We ran r2SCAN+rVV10//rev-vdW-DF2 on the reaction MoH2Cp2* → MoH2(cyclo[CCHCHCHCH])(Cp)* + H* on Mo(321) precovered with 6.6 CO per nm² (simulation cell of 1.67 nm² in the surface plane) (remark: the same calculation in rev-vdW-DF2 missed its lab check on clean surfaces' barriers; the barrier may be too low, as DFT didn't follow the whole path; DFT didn't follow the whole path) and found that its E_TS relative to the gas-phase reactant is -3.25 eV. When a surface Al atom (bonded to 9 Al, and to Co of the adsorbate; 0.1 Å above the adsorbate-free surface's top heavy atom) beside the adsorbed product of the step Co(C5H5)(CO)* → Co(C5H5)* + CO* (earlier: CoCp(CO)2 dissociates at its bond to CO) on clean Al(111) surface (areal coverage of 0.91 per square nanometer) is calculated with r2SCAN on r2SCAN+rVV10 geometries (remark: the product may have lower forms), the ground-state QTAIM charge of Al is 0.66 e and the Bader charge of Al with the core hole (hole charge included) is -0.86 e.